DFT results

Task: estimate the r²SCAN result for the (112) surface plane of tetragonal ZnCoS2 (space group P-4m2).
Answer: valence band maximum below the vacuum level 5.74 eV

Q: What does r²SCAN give for the (110) surface of Mg3Al2Si3O12 (space group Ia-3d)?
A: The valence band maximum below the vacuum level is 6.66 eV.

Task: estimate the r²SCAN result for the (110) surface plane of wurtzite-derived zinc titanium nitride.
Answer: valence band maximum below the vacuum level 4.89 eV

Task: estimate the r²SCAN+rVV10 result for the (102) surface plane of tetragonal In3AlN4 (space group I-42m).
Answer: valence band maximum below the vacuum level 5.43 eV

Task: estimate the r²SCAN result for the (10-14) surface plane of rhombohedral Pb2SeS (space group R-3m).
Answer: valence band maximum below the vacuum level 4.54 eV

Task: estimate the r²SCAN result for the (010) surface plane of orthorhombic AlGe2AsO8 (space group Immm).
Answer: valence band maximum below the vacuum level 8.22 eV

Task: estimate the r²SCAN+U result for the (001) surface plane of monoclinic Nb3V3O8 (space group P2/m).
Answer: valence band maximum below the vacuum level 2.59 eV

Q: What does r²SCAN give for the (001) surface of Ca2LuO2N (space group I4/mmm)?
A: The valence band maximum below the vacuum level is 1.79 eV.

Task: estimate the r²SCAN result for the (001) surface of Ag2CdSiS4 (space group I-42m).
Answer: valence band maximum below the vacuum level 5.22 eV

Q: What does r²SCAN give for the (120) surface of MgBe4Se5 (space group I-4)?
A: The valence band maximum below the vacuum level is 6.26 eV.

Task: estimate the r²SCAN+rVV10 result for the (0001) surface plane of hexagonal OsV2S6 (space group P63/mcm).
Answer: valence band maximum below the vacuum level 5.98 eV

Q: What does r²SCAN give for the (010) surface plane of orthorhombic Sn5TeS4 (space group Cmc21)?
A: The valence band maximum below the vacuum level is 4.67 eV.

Q: What does r²SCAN+rVV10 give for the (001) surface plane of triclinic SmHgW2O8 (space group P-1) (remark: 4f levels left out)?
A: The valence band maximum below the vacuum level is 6.87 eV.

Task: estimate the r²SCAN result for the (010) surface of PbMg2O4 (space group Pbam).
Answer: valence band maximum below the vacuum level 6.82 eV

Q: What does r²SCAN give for the (110) surface of chalcopyrite AgAlSe2 (space group I-42d)?
A: The valence band maximum below the vacuum level is 6.08 eV.

Q: What does r²SCAN+rVV10 give for the (10-11) surface plane of β-magnesium arsenide?
A: The valence band maximum below the vacuum level is 3.98 eV.

Q: What does r²SCAN+rVV10 give for the (11-20) surface plane of rhombohedral CdGa4Sb4Se (space group R3m)?
A: The valence band maximum below the vacuum level is 4.92 eV.

Task: estimate the r²SCAN+rVV10 result for the (001) surface plane of tetragonal Zn4SbPI2 (space group I-42m).
Answer: valence band maximum below the vacuum level 5.48 eV

Task: estimate the r²SCAN result for the (001) surface of Ag2ZnTiTe4 (space group I-42m).
Answer: valence band maximum below the vacuum level 5.48 eV

Q: What does r²SCAN give for the (102) surface plane of beta-metaboric acid?
A: The valence band maximum below the vacuum level is 7.02 eV.

Task: estimate the r²SCAN result for the (11-22) surface plane of hexagonal scandium arsenide (space group P-6m2).
Answer: valence band maximum below the vacuum level 4.53 eV

Task: estimate the r²SCAN+rVV10 result for the (100) surface plane of orthorhombic FeSeS (space group Pbca) (non-spin-polarized).
Answer: valence band maximum below the vacuum level 4.94 eV

Q: What does r²SCAN give for the (11-20) surface of ZnBe2Te3 (space group P63mc)?
A: The valence band maximum below the vacuum level is 5.58 eV.

Task: estimate the r²SCAN result for the (011) surface plane of orthorhombic PrFeOS2 (space group Pbcm) (remark: 4f levels left out).
Answer: valence band maximum below the vacuum level 5.16 eV